| compound | space group | case | functional | remark | top optical phonon [cm⁻¹] |
|---|---|---|---|---|---|
| MgCdS2 | R3m | - | DFT (r2SCAN) | without LO-TO splitting | 340 |
| silver tetracyanoborate (AgBC4N4) | P-43m | +0.75% uniaxial deformation along [111] | DFT (PBEsol) | without LO-TO splitting | 2271 |
| ZrNb2WS8 | P3m1 | - | r2SCAN+D3(BJ) | without LO-TO splitting | 417 |
| CaCdCu4O6 | Pmm2 | - | DFT (PBEsol) | without LO-TO splitting | 611 |